{"formula": "wurtzite GaN", "sg": "P63mc", "case": "interstitial W, charge +2, spin 1, about Cs symmetry, nucleus: Ga with 3 N at 1.87 to 2.09 Å, 1 W at 2.38 Å and 5 Ga at 2.45 to 2.72 Å, part of the defect, 2.38 Å from the atom with the most spin", "xc": "hybrid DFT (HSE06)", "remark": "the isotropic part lacks core polarization", "isotropic hyperfine parameter a(⁶⁹Ga) [MHz]": -278, "dipolar hyperfine coupling T(⁶⁹Ga) (A∥ = A_iso + 2T) [MHz]": -6.20}